compound, space group, system, functional, remark, surface energy σ [J m-2]
WMoSi4, C2/m, "(100) surface, 15.7 Å film", GGA-PBE, -, 2.4
Hg3O2Cl2, P21/c, "(010) facet, 10.6 Å film", PBE+D3, doubtful: it includes the strain energy of another functional's geometry, 0.4
β-Ga2O3, -, "(100) facet, 18.2 Å film", GGA-PBE, -, 0.5
ordered Mg0.5Zn0.5O, R3m, "(11-20) facet, 6.4 Å film", MACE-MPA-0 (machine-learned potential), -, 1.1